Calculated properties

IGZO (InGaZnO4), oxygen recoil atom, layered, Ga/Zn-ordered structure, axes b < a < c, bonded to 3 In and 1 Zn, 182-atom cell at 0 K, kicked about 3° off [001], 60° from pointing at a bonded neighbour, on a line that passes 1.7 Å from the Zn atom 4.1 Å ahead, one trajectory after a recoil of 14.3 eV; r2SCAN molecular dynamics; number of gallium vacancies remaining: 0.00; number of indium vacancies remaining: 0.00; number of oxygen vacancies remaining: 1; number of zinc vacancies remaining: 0.00; number of displaced atoms remaining (interstitial, off-site or antisite): 1; like-atom replacement count: 0.00